formula	symmetry	system	method	average lattice thermal conductivity at 300 K from the Boltzmann transport equation with r2SCAN [W m⁻¹ K⁻¹]	minimum over directions of the lattice thermal conductivity κ_l at 300 K from r2SCAN Boltzmann transport [W m⁻¹ K⁻¹]	lattice thermal conductivity anisotropy ratio κ_max/κ_min at 300 K (BTE, r2SCAN)	average relative linewidth ⟨Γ/ω⟩ at 300 K from the r2SCAN phonon Boltzmann equation [%]	coherence fraction κ_C/(κ_P + κ_C) at 300 K from r2SCAN BTE calculations [%]
Se5S	P2/c	temperature: 300	Boltzmann equation in r2SCAN+rVV10	0.86	0.37	4.62	5.17	17.78